Relaxed structures from a DFT study of Sb on B's site in BAs (F-43m)

They can include metastable forms and reference structures, such as a clean host or a free molecule. Learned potentials proposed many of the starting structures, and made any amorphous part.

A periodic cell (As108B107Sb), relaxed in HSE06:
216
Lattice="0 14.3535 0 -14.3535 0 0 0 0 14.3535" pbc="T T T"
B -7.174 2.394 0
B -4.805 4.804 0.002
B -11.959 7.179 0
B -7.185 7.169 0.002
B -2.395 7.176 0
B -9.55 9.548 0.002
B -0.003 9.565 0.003
B -7.177 11.958 0
B -4.788 14.351 0.003
Sb -0.153 14.201 0.153
As -8.367 1.199 1.198
As -3.59 1.195 1.196
As -10.723 3.631 1.195
As -5.984 3.591 1.199
As -1.193 3.597 1.194
As -13.155 5.986 1.198
As -8.367 5.987 1.198
As -3.593 5.983 1.198
As -6.005 8.349 1.199
As -10.763 8.37 1.199
As -1.202 8.367 1.202
As -3.658 10.696 1.199
As -13.158 10.763 1.196
As -8.37 10.76 1.198
As -10.756 13.16 1.194
As -5.986 13.152 1.202
As -12.951 1.402 1.359
As -1.706 12.647 1.706
B -11.907 0.007 2.439
B -7.177 0 2.396
B -14.347 2.446 2.439
B -9.557 2.399 2.395
B -4.787 2.392 2.393
B -11.955 4.796 2.395
B -7.177 4.786 2.395
B -2.394 4.786 2.394
B -9.567 7.176 2.395
B -4.793 7.169 2.397
B 0 7.176 2.396
B -2.404 9.544 2.404
B -11.962 9.566 2.393
B -7.184 9.56 2.397
B -4.809 11.95 2.404
B -9.568 11.959 2.395
B -2.475 0.014 2.475
B -14.339 11.878 2.475
As -10.728 1.201 3.623
As -5.986 1.196 3.597
As -1.196 1.195 3.591
As -13.152 3.626 3.623
As -8.368 3.593 3.593
As -3.588 3.585 3.589
As -10.76 5.985 3.593
As -5.983 5.976 3.592
As -1.198 5.983 3.593
As -13.158 8.367 3.597
As -8.377 8.37 3.592
As -3.596 8.357 3.597
As -10.768 10.765 3.589
As -5.996 10.757 3.597
As -13.158 13.157 3.591
As -8.37 13.155 3.593
As -1.198 10.696 3.658
As -3.658 13.155 3.658
B -4.834 0.003 4.834
B -11.957 2.396 4.793
B -7.178 2.395 4.786
B -2.393 2.392 4.787
B -9.568 4.786 4.785
B -4.786 4.782 4.786
B -0.002 4.804 4.805
B -11.958 7.176 4.786
B -7.178 7.175 4.786
B -2.397 7.169 4.793
B -14.35 9.519 4.834
B -9.572 9.568 4.786
B -4.788 9.565 4.788
B -2.404 11.95 4.809
B -11.962 11.961 4.787
B -7.184 11.956 4.793
B -9.55 14.351 4.805
B -0.003 14.351 4.788
As -13.158 1.196 5.981
As -8.364 1.196 5.989
As -3.597 1.196 5.987
As -10.761 3.593 5.984
As -5.981 3.588 5.981
As -1.199 3.591 5.984
As -13.157 5.989 5.989
As -8.373 5.981 5.982
As -3.592 5.976 5.983
As -1.199 8.349 6.005
As -10.765 8.373 5.981
As -5.983 8.371 5.983
As -13.158 10.757 5.987
As -8.377 10.761 5.983
As -3.596 10.757 5.996
As -10.763 13.155 5.984
As -6.005 13.155 6.005
As -1.202 13.152 5.986
B -11.959 0 7.175
B -2.395 0 7.177
B -9.565 2.395 7.175
B -4.786 2.395 7.178
B 0 2.394 7.175
B -11.958 4.788 7.175
B -7.176 4.785 7.176
B -2.395 4.786 7.177
B -9.568 7.177 7.176
B -4.786 7.175 7.178
B -0.002 7.169 7.185
B -11.958 9.568 7.178
B -7.178 9.567 7.178
B -2.397 9.56 7.184
B -9.567 11.959 7.177
B -4.793 11.956 7.184
B 0 11.958 7.177
B -7.185 14.352 7.185
As -10.759 1.198 8.365
As -5.989 1.196 8.364
As -1.198 1.199 8.367
As -13.156 3.594 8.365
As -8.372 3.59 8.372
As -3.593 3.593 8.368
As -10.763 5.982 8.372
As -5.982 5.981 8.373
As -1.198 5.987 8.367
As -13.157 8.364 8.365
As -8.373 8.372 8.373
As -3.592 8.371 8.377
As -10.76 10.761 8.369
As -5.983 10.761 8.377
As -1.198 10.76 8.37
As -13.155 13.155 8.368
As -8.367 13.155 8.367
As -3.593 13.155 8.37
B -9.545 0.004 9.545
B -14.35 4.809 9.545
B -0.002 9.548 9.55
B -4.805 14.351 9.55
B -14.351 0.002 9.56
B -11.954 2.399 9.558
B -7.175 2.395 9.565
B -2.395 2.399 9.557
B -9.566 4.787 9.566
B -4.785 4.786 9.568
B -11.958 7.178 9.565
B -7.176 7.177 9.569
B -2.395 7.176 9.568
B -9.568 9.569 9.568
B -4.786 9.568 9.572
B -11.955 11.958 9.557
B -7.177 11.959 9.568
B -2.394 11.959 9.568
As -13.15 1.203 10.745
As -3.623 1.201 10.728
As -1.195 3.631 10.723
As -13.152 10.731 10.728
As -10.723 13.158 10.723
As -8.365 1.198 10.759
As -10.761 3.592 10.761
As -5.984 3.593 10.761
As -13.156 5.988 10.759
As -8.372 5.982 10.763
As -3.593 5.985 10.76
As -10.761 8.369 10.761
As -5.981 8.373 10.765
As -1.199 8.37 10.763
As -8.368 10.761 10.76
As -3.588 10.765 10.768
As -5.984 13.155 10.763
As -1.193 13.16 10.756
B -11.895 0.017 11.895
B -2.439 0.007 11.908
B -14.337 2.458 11.895
B -14.347 11.914 11.908
B -7.174 0 11.959
B -9.558 2.399 11.954
B -4.793 2.396 11.957
B -11.954 4.795 11.954
B -7.175 4.788 11.958
B -2.395 4.796 11.955
B -9.565 7.178 11.958
B -4.786 7.176 11.958
B 0 7.179 11.959
B -11.957 9.56 11.957
B -7.178 9.568 11.958
B -2.393 9.566 11.962
B -9.557 11.958 11.955
B -4.787 11.961 11.962
As -1.359 1.403 12.951
As -12.951 12.995 12.951
As -10.745 1.203 13.151
As -5.98 1.196 13.158
As -13.15 3.608 13.151
As -8.365 3.594 13.156
As -3.623 3.626 13.152
As -10.759 5.988 13.156
As -5.989 5.989 13.157
As -1.198 5.986 13.155
As -13.158 8.373 13.158
As -8.364 8.364 13.157
As -3.597 8.367 13.158
As -10.728 10.731 13.152
As -5.986 10.757 13.158
As -1.196 10.763 13.158
As -8.367 13.155 13.155
As -3.59 13.158 13.158
B -2.439 2.446 14.347
B -11.895 2.458 14.337
B -9.545 4.809 14.35
B -11.907 11.914 14.347
B -2.475 11.878 14.339
B -9.559 0.002 14.352
B -14.351 4.794 14.352
B -4.834 9.519 14.35

A periodic cell (As108B107Sb, charge +1, net moment 1 μB), relaxed in HSE06:
216
Lattice="0 14.3535 0 -14.3535 0 0 0 0 14.3535" pbc="T T T"
B -9.559 0 0
B -4.794 0 0
Sb 0.001 0.001 -0.001
B -7.177 2.396 0
B -2.459 2.459 0.008
B -4.812 4.812 0.004
B 0 4.795 0
B -11.958 7.177 0
B -7.177 7.177 0
B -2.395 7.177 0
B -9.541 9.541 0.004
B 0 9.559 0
B -11.894 11.895 0.008
B -7.177 11.958 0
As -8.367 1.199 1.199
As -3.603 1.198 1.198
As -10.718 3.636 1.2
As -5.986 3.594 1.198
As -1.198 3.604 1.198
As -13.155 5.986 1.199
As -8.361 5.992 1.198
As -3.594 5.986 1.198
As -10.759 8.367 1.198
As -5.992 8.362 1.198
As -1.198 8.367 1.198
As -13.155 10.75 1.198
As -3.635 10.718 1.2
As -8.367 10.76 1.198
As -10.75 13.156 1.198
As -5.986 13.155 1.198
As -12.909 1.445 1.445
As -1.443 12.911 1.443
B -7.177 0 2.395
B -9.555 2.398 2.398
B -4.791 2.397 2.397
B -11.956 4.798 2.398
B -7.176 4.789 2.396
B -2.397 4.791 2.397
B -9.565 7.178 2.396
B -4.788 7.176 2.396
B 0 7.177 2.395
B -11.956 9.563 2.397
B -7.177 9.565 2.396
B -2.398 9.555 2.398
B -9.562 11.957 2.397
B -4.798 11.956 2.398
B -2.458 0.009 2.458
B -0.008 2.459 2.459
B -14.345 11.895 2.458
B -11.894 14.345 2.459
As -10.718 1.2 3.635
As -5.986 1.198 3.594
As -1.198 1.198 3.603
As -13.153 3.636 3.635
As -8.366 3.595 3.594
As -3.59 3.59 3.59
As -10.759 5.988 3.594
As -5.981 5.981 3.591
As -1.198 5.986 3.594
As -13.155 8.367 3.594
As -8.372 8.373 3.591
As -3.594 8.366 3.594
As -1.2 10.718 3.635
As -10.763 10.764 3.59
As -5.987 10.759 3.594
As -13.155 13.156 3.603
As -8.367 13.156 3.594
As -3.635 13.153 3.635
B -4.812 0.004 4.812
B 0 0 4.794
B -11.956 2.398 4.798
B -7.176 2.396 4.789
B -2.397 2.397 4.791
B -9.567 4.787 4.786
B -4.786 4.786 4.786
B -0.004 4.812 4.812
B -11.958 7.178 4.789
B -7.177 7.177 4.786
B -2.396 7.176 4.788
B -14.349 9.542 4.812
B -9.567 9.568 4.786
B -4.786 9.567 4.786
B -11.956 11.957 4.791
B -7.177 11.958 4.788
B -2.398 11.956 4.798
B -9.541 14.35 4.812
As -13.155 1.199 5.986
As -8.361 1.198 5.992
As -3.594 1.198 5.986
As -10.759 3.595 5.987
As -5.981 3.592 5.981
As -1.198 3.594 5.986
As -13.155 5.992 5.992
As -8.371 5.982 5.982
As -3.591 5.981 5.981
As -10.762 8.373 5.981
As -5.982 8.372 5.982
As -1.198 8.362 5.992
As -13.155 10.76 5.986
As -8.372 10.762 5.981
As -3.594 10.759 5.987
As -10.759 13.156 5.986
As -5.992 13.156 5.992
As -1.198 13.155 5.986
B -11.958 0 7.177
B -7.177 0 7.177
B -2.395 0 7.177
B -9.565 2.396 7.178
B -4.789 2.396 7.176
B 0 2.396 7.177
B -11.958 4.789 7.178
B -7.177 4.786 7.177
B -2.396 4.789 7.176
B -9.567 7.177 7.177
B -4.786 7.177 7.177
B 0 7.177 7.177
B -11.958 9.565 7.176
B -7.177 9.568 7.177
B -2.396 9.565 7.177
B -9.565 11.958 7.176
B -4.788 11.958 7.177
B 0 11.958 7.177
As -10.759 1.198 8.367
As -5.992 1.198 8.361
As -1.199 1.199 8.367
As -13.155 3.594 8.367
As -8.373 3.592 8.373
As -3.594 3.595 8.366
As -10.762 5.981 8.373
As -5.982 5.982 8.371
As -1.198 5.992 8.361
As -13.155 8.361 8.361
As -8.371 8.372 8.371
As -3.591 8.373 8.372
As -10.759 10.759 8.366
As -5.981 10.762 8.372
As -1.198 10.76 8.367
As -13.155 13.155 8.367
As -8.361 13.156 8.361
As -3.594 13.156 8.367
B -9.541 0.004 9.541
B -14.349 4.812 9.541
B -0.004 9.541 9.541
B -4.812 14.35 9.541
B 0 0 9.559
B -11.956 2.397 9.562
B -7.178 2.396 9.565
B -2.398 2.398 9.555
B -9.567 4.786 9.567
B -4.786 4.787 9.567
B -11.958 7.176 9.565
B -7.177 7.177 9.567
B -2.396 7.178 9.565
B -9.567 9.567 9.567
B -4.786 9.568 9.567
B -11.956 11.956 9.555
B -7.176 11.958 9.565
B -2.397 11.957 9.562
As -13.156 1.198 10.75
As -3.635 1.2 10.718
As -1.2 3.636 10.718
As -13.153 10.718 10.718
As -10.718 13.153 10.718
As -1.198 13.156 10.75
As -8.367 1.198 10.759
As -10.763 3.59 10.763
As -5.987 3.595 10.759
As -13.155 5.986 10.759
As -8.373 5.981 10.762
As -3.594 5.988 10.759
As -10.759 8.366 10.759
As -5.981 8.373 10.762
As -1.198 8.367 10.759
As -8.366 10.759 10.759
As -3.59 10.764 10.763
As -5.986 13.156 10.759
B -11.895 0.009 11.895
B -14.345 2.459 11.895
B -0.008 11.895 11.894
B -2.459 14.345 11.894
B -7.177 0 11.958
B -9.562 2.397 11.956
B -4.798 2.398 11.956
B -11.956 4.791 11.956
B -7.178 4.789 11.958
B -2.398 4.798 11.956
B -9.565 7.176 11.958
B -4.789 7.178 11.958
B 0 7.177 11.958
B -11.956 9.555 11.956
B -7.176 9.565 11.958
B -2.397 9.563 11.956
B -9.555 11.956 11.956
B -4.791 11.957 11.956
As -1.445 1.444 12.909
As -12.909 12.909 12.909
As -10.75 1.198 13.156
As -5.986 1.199 13.155
As -13.156 3.604 13.156
As -8.367 3.594 13.155
As -3.635 3.636 13.153
As -10.759 5.986 13.155
As -5.992 5.992 13.155
As -1.199 5.986 13.155
As -13.155 8.367 13.155
As -8.361 8.361 13.155
As -3.594 8.367 13.155
As -10.718 10.718 13.153
As -1.198 10.75 13.155
As -5.986 10.76 13.155
As -8.367 13.155 13.155
As -3.604 13.156 13.155
B -11.895 2.459 14.345
B -9.541 4.812 14.349
B -4.812 9.542 14.349
B -2.458 11.895 14.345

A periodic cell (As108B107Sb, charge +2), relaxed in HSE06:
216
Lattice="0 14.3535 0 -14.3535 0 0 0 0 14.3535" pbc="T T T"
B -9.569 0.014 0
B -0.025 0.025 0.006
B -11.966 2.392 0
B -7.173 2.392 0
B -2.392 2.392 0
B -9.569 4.77 0
B -4.759 4.759 0.006
B -7.111 7.111 0.013
B -2.392 7.172 0
Sb -9.569 9.569 0
B -4.77 9.569 0
B -0.014 9.569 0
B -12.027 12.027 0.013
B -2.392 11.965 0
As -13.163 1.202 1.198
As -8.37 1.203 1.199
As -3.578 1.207 1.199
As -10.768 3.581 1.199
As -5.975 3.582 1.198
As -1.207 3.578 1.199
As -13.205 5.933 1.203
As -8.372 5.958 1.197
As -3.583 5.975 1.198
As -5.959 8.372 1.197
As -1.203 8.37 1.199
As -13.179 10.766 1.197
As -3.581 10.768 1.199
As -10.766 13.179 1.197
As -5.933 13.205 1.203
As -1.202 13.163 1.198
As -10.989 8.149 1.42
As -8.15 10.988 1.42
B -11.968 0.007 2.399
B -7.171 0.015 2.398
B -2.391 0.004 2.396
B -9.569 2.392 2.397
B -4.78 2.393 2.396
B -0.005 2.391 2.396
B -11.967 4.769 2.398
B -7.17 4.777 2.399
B -2.393 4.78 2.396
B -4.777 7.17 2.399
B -0.015 7.171 2.398
B -2.392 9.569 2.397
B -4.769 11.967 2.398
B -0.007 11.968 2.399
B -9.556 7.111 2.458
B -12.027 9.582 2.458
B -7.111 9.556 2.458
B -9.582 12.027 2.458
As -10.767 1.202 3.594
As -5.974 1.203 3.596
As -1.197 1.197 3.592
As -13.165 3.581 3.596
As -8.371 3.582 3.594
As -3.588 3.588 3.592
As -10.772 5.933 3.636
As -5.978 5.978 3.591
As -1.204 5.973 3.596
As -13.205 8.366 3.636
As -8.372 8.372 3.61
As -3.583 8.371 3.594
As -10.766 10.766 3.61
As -5.933 10.772 3.636
As -1.202 10.767 3.594
As -13.16 13.16 3.591
As -8.366 13.205 3.636
As -3.581 13.164 3.596
B -9.575 0.025 4.81
B -4.782 0.003 4.787
B -0.002 0.002 4.787
B -11.965 2.391 4.789
B -7.173 2.393 4.789
B -2.392 2.392 4.787
B -9.563 4.759 4.81
B -4.782 4.782 4.787
B -0.003 4.782 4.787
B -11.967 7.171 4.8
B -7.17 7.17 4.792
B -2.393 7.173 4.789
B -9.569 9.569 4.799
B -4.759 9.563 4.81
B -0.025 9.575 4.81
B -11.968 11.968 4.792
B -7.171 11.967 4.8
B -2.391 11.965 4.789
As -13.161 1.197 5.981
As -8.37 1.207 5.991
As -3.587 1.198 5.982
As -10.768 3.578 5.991
As -5.977 3.588 5.981
As -1.198 3.587 5.982
As -13.165 5.973 5.988
As -8.371 5.975 5.987
As -3.588 5.977 5.981
As -10.768 8.37 5.988
As -5.975 8.371 5.987
As -1.207 8.37 5.991
As -13.163 10.767 5.987
As -8.37 10.768 5.988
As -3.578 10.768 5.991
As -10.767 13.163 5.987
As -5.974 13.164 5.988
As -1.197 13.161 5.981
B -11.965 0.004 7.176
B -7.173 0.004 7.178
B -2.392 0.002 7.177
B -9.569 2.392 7.177
B -4.783 2.392 7.177
B -0.002 2.392 7.177
B -11.965 4.78 7.178
B -7.173 4.78 7.176
B -2.392 4.782 7.177
B -9.569 7.172 7.177
B -4.78 7.173 7.176
B -0.005 7.173 7.178
B -11.966 9.569 7.177
B -7.173 9.569 7.177
B -2.392 9.569 7.177
B -9.569 11.965 7.177
B -4.78 11.965 7.178
B -0.005 11.965 7.176
As -10.768 1.207 8.362
As -5.977 1.197 8.372
As -1.198 1.198 8.371
As -13.161 3.588 8.372
As -8.37 3.578 8.362
As -3.587 3.587 8.371
As -10.767 5.975 8.367
As -5.974 5.973 8.366
As -1.197 5.977 8.372
As -13.163 8.371 8.367
As -8.37 8.37 8.366
As -3.578 8.37 8.362
As -10.768 10.768 8.366
As -5.975 10.767 8.367
As -1.207 10.768 8.362
As -13.165 13.164 8.366
As -8.371 13.163 8.367
As -3.588 13.161 8.372
B -9.563 0.025 9.544
B -9.575 4.759 9.544
B -4.759 9.575 9.544
B -0.025 9.563 9.544
B -4.782 0.002 9.567
B -0.003 0.003 9.566
B -11.965 2.393 9.565
B -7.173 2.391 9.565
B -2.392 2.392 9.567
B -4.782 4.782 9.566
B -0.002 4.782 9.567
B -11.968 7.17 9.562
B -7.171 7.171 9.554
B -2.391 7.173 9.565
B -9.569 9.569 9.555
B -11.967 11.967 9.554
B -7.17 11.968 9.562
B -2.393 11.965 9.565
As -8.366 5.933 10.718
As -10.766 8.372 10.743
As -5.933 8.366 10.718
As -13.205 10.772 10.718
As -8.372 10.766 10.743
As -10.772 13.205 10.718
As -13.165 1.203 10.758
As -8.371 1.202 10.759
As -3.588 1.197 10.762
As -10.767 3.582 10.759
As -5.974 3.581 10.758
As -1.197 3.588 10.762
As -13.16 5.978 10.762
As -3.581 5.973 10.758
As -1.202 8.371 10.759
As -3.582 10.767 10.759
As -5.978 13.16 10.762
As -1.204 13.164 10.758
B -9.582 7.111 11.896
B -12.027 9.556 11.896
B -7.111 9.582 11.896
B -9.556 12.027 11.896
B -11.967 0.015 11.955
B -7.17 0.007 11.955
B -2.393 0.004 11.957
B -9.569 2.392 11.957
B -4.78 2.391 11.957
B -0.005 2.393 11.957
B -11.968 4.777 11.955
B -7.171 4.769 11.955
B -2.391 4.78 11.957
B -4.769 7.171 11.955
B -0.007 7.17 11.955
B -2.392 9.569 11.957
B -4.777 11.968 11.955
B -0.015 11.967 11.955
As -8.15 8.149 12.934
As -10.989 10.988 12.934
As -10.768 1.203 13.154
As -5.975 1.202 13.155
As -1.207 1.207 13.155
As -13.163 3.582 13.155
As -8.37 3.581 13.154
As -3.578 3.578 13.155
As -5.933 5.933 13.15
As -10.766 5.958 13.157
As -1.202 5.975 13.155
As -13.179 8.372 13.157
As -3.581 8.37 13.154
As -5.959 10.766 13.157
As -1.203 10.768 13.154
As -13.205 13.205 13.15
As -8.372 13.179 13.157
As -3.582 13.163 13.155
B -4.759 0.025 14.348
B -0.025 4.759 14.348
B -12.027 7.111 14.341
B -7.111 12.027 14.341

A periodic cell (As108B107Sb, charge +2), relaxed in HSE06:
216
Lattice="0 14.3535 0 -14.3535 0 0 0 0 14.3535" pbc="T T T"
B -9.555 0 0
B -4.799 0 0
Sb 0 0 0
B -7.177 2.397 0
B -2.458 2.458 0.013
B -4.81 4.81 0.006
B 0 4.799 0
B -11.957 7.177 0
B -7.177 7.177 0
B -2.397 7.177 0
B -9.544 9.544 0.006
B 0 9.555 0
B -11.896 11.896 0.013
B -7.177 11.957 0
As -8.366 1.2 1.199
As -3.61 1.197 1.197
As -10.718 3.636 1.203
As -5.987 3.594 1.198
As -1.197 3.611 1.197
As -13.154 5.988 1.199
As -8.362 5.991 1.199
As -3.594 5.987 1.198
As -10.759 8.367 1.198
As -5.991 8.363 1.199
As -1.199 8.366 1.199
As -13.157 10.743 1.197
As -3.636 10.718 1.203
As -8.367 10.759 1.198
As -10.743 13.157 1.197
As -5.988 13.154 1.199
As -12.934 1.42 1.419
As -1.42 12.934 1.419
B -7.177 0 2.396
B -9.554 2.398 2.398
B -4.792 2.399 2.399
B -11.955 4.8 2.398
B -7.176 4.789 2.396
B -2.399 4.792 2.399
B -9.565 7.178 2.396
B -4.789 7.176 2.396
B 0 7.177 2.396
B -11.955 9.562 2.399
B -7.178 9.565 2.396
B -2.398 9.554 2.398
B -9.562 11.955 2.399
B -4.8 11.956 2.398
B -2.458 0.013 2.457
B -0.013 2.458 2.457
B -14.341 11.896 2.457
B -11.896 14.341 2.457
As -10.718 1.203 3.636
As -5.987 1.199 3.594
As -1.197 1.197 3.61
As -13.15 3.636 3.636
As -8.366 3.596 3.595
As -3.591 3.592 3.591
As -10.758 5.988 3.595
As -5.981 5.981 3.592
As -1.198 5.987 3.594
As -13.155 8.367 3.594
As -8.372 8.372 3.592
As -3.596 8.366 3.595
As -1.203 10.718 3.636
As -10.762 10.762 3.591
As -5.988 10.758 3.595
As -13.157 13.157 3.61
As -8.367 13.155 3.594
As -3.636 13.151 3.636
B -4.81 0.006 4.81
B 0 0 4.799
B -11.955 2.398 4.799
B -7.176 2.396 4.789
B -2.399 2.399 4.792
B -9.566 4.788 4.787
B -4.787 4.787 4.786
B -0.006 4.81 4.81
B -11.957 7.178 4.789
B -7.177 7.177 4.786
B -2.396 7.176 4.789
B -14.348 9.544 4.81
B -9.567 9.567 4.786
B -4.787 9.566 4.787
B -11.955 11.955 4.792
B -7.178 11.958 4.789
B -2.398 11.956 4.799
B -9.544 14.348 4.81
As -13.154 1.2 5.988
As -8.362 1.199 5.991
As -3.594 1.199 5.986
As -10.758 3.596 5.988
As -5.981 3.592 5.981
As -1.198 3.594 5.986
As -13.155 5.991 5.991
As -8.371 5.983 5.982
As -3.592 5.981 5.981
As -10.762 8.372 5.981
As -5.982 8.371 5.982
As -1.199 8.363 5.991
As -13.155 10.759 5.986
As -8.372 10.762 5.981
As -3.596 10.758 5.988
As -10.759 13.155 5.986
As -5.991 13.155 5.991
As -1.199 13.154 5.988
B -11.957 0 7.177
B -7.177 0 7.177
B -2.397 0 7.177
B -9.565 2.396 7.177
B -4.789 2.396 7.176
B 0 2.397 7.177
B -11.957 4.789 7.177
B -7.177 4.787 7.176
B -2.396 4.789 7.176
B -9.567 7.177 7.177
B -4.786 7.177 7.176
B 0 7.177 7.177
B -11.957 9.565 7.176
B -7.177 9.567 7.176
B -2.396 9.565 7.177
B -9.565 11.958 7.176
B -4.789 11.958 7.177
B 0 11.957 7.177
As -10.759 1.199 8.367
As -5.991 1.199 8.362
As -1.199 1.2 8.365
As -13.155 3.594 8.367
As -8.372 3.592 8.372
As -3.596 3.596 8.365
As -10.762 5.981 8.372
As -5.982 5.983 8.371
As -1.199 5.991 8.362
As -13.155 8.362 8.362
As -8.371 8.371 8.371
As -3.592 8.372 8.372
As -10.758 10.758 8.365
As -5.981 10.762 8.372
As -1.198 10.76 8.367
As -13.154 13.154 8.365
As -8.362 13.155 8.362
As -3.594 13.155 8.367
B -9.544 0.006 9.543
B -14.348 4.81 9.543
B -0.006 9.544 9.543
B -4.81 14.348 9.543
B 0 0 9.554
B -11.955 2.399 9.561
B -7.178 2.396 9.564
B -2.398 2.398 9.554
B -9.567 4.787 9.567
B -4.787 4.788 9.566
B -11.957 7.176 9.564
B -7.177 7.177 9.567
B -2.396 7.178 9.564
B -9.566 9.566 9.566
B -4.787 9.567 9.567
B -11.955 11.956 9.554
B -7.176 11.958 9.564
B -2.399 11.955 9.561
As -13.157 1.197 10.743
As -3.636 1.203 10.717
As -1.203 3.636 10.717
As -13.15 10.718 10.718
As -10.718 13.151 10.718
As -1.197 13.157 10.743
As -8.367 1.199 10.759
As -10.762 3.592 10.762
As -5.988 3.596 10.758
As -13.155 5.987 10.759
As -8.372 5.981 10.761
As -3.596 5.988 10.758
As -10.758 8.366 10.758
As -5.981 8.372 10.761
As -1.198 8.367 10.759
As -8.366 10.758 10.758
As -3.591 10.762 10.762
As -5.987 13.155 10.759
B -11.896 0.013 11.896
B -14.341 2.458 11.896
B -0.013 11.896 11.896
B -2.458 14.341 11.896
B -7.177 0 11.957
B -9.562 2.399 11.954
B -4.8 2.398 11.955
B -11.955 4.792 11.954
B -7.178 4.789 11.957
B -2.398 4.8 11.955
B -9.565 7.176 11.957
B -4.789 7.178 11.957
B 0 7.177 11.957
B -11.955 9.554 11.955
B -7.176 9.565 11.957
B -2.399 9.562 11.954
B -9.554 11.956 11.955
B -4.792 11.955 11.954
As -1.42 1.42 12.934
As -12.934 12.934 12.934
As -10.743 1.197 13.156
As -5.988 1.2 13.154
As -13.157 3.611 13.156
As -8.367 3.594 13.155
As -3.636 3.636 13.15
As -10.759 5.987 13.155
As -5.991 5.991 13.154
As -1.199 5.988 13.154
As -13.154 8.366 13.154
As -8.362 8.362 13.154
As -3.594 8.367 13.155
As -10.718 10.718 13.15
As -1.197 10.743 13.156
As -5.987 10.759 13.155
As -8.366 13.154 13.154
As -3.61 13.157 13.156
B -11.896 2.458 14.34
B -9.544 4.81 14.347
B -4.81 9.544 14.347
B -2.458 11.896 14.34
